Compound; Symmetry; Functional; Result
PVS2Se2; P3m1; r2SCAN+rVV10; calculated band-gap energy 0.00 eV
HfTaN2; P4/nmm; DFT (PBE); volume per atom 11.3 Å3/atom